Calculated properties

PBE0 run on Bi4SeS5 (Pm) (remark: doubtful: it includes the strain energy of another functional's geometry) finished: energy of mixing ΔE_mix (reference states: Bi₂Se₃ and Bi₂S₃, both in space group R3̄m) = -2.470 meV atom⁻¹